First-principles data

crystal, space group, functional, hole effective mass (harmonic mean over directions) [m_e]
C8H18N2S4, C2/m, rVV10, 2.834